First-principles data

| Crystal | Symmetry | System | Functional | Middle principal value of the elastic dipole tensor [eV] | Highest principal value of the elastic dipole tensor [eV] |
|---|---|---|---|---|---|
| NiSi | #62 | off-center F_Si defect, MnP type structure, 96-site supercell | r2SCAN | -0.1 | 6.9 |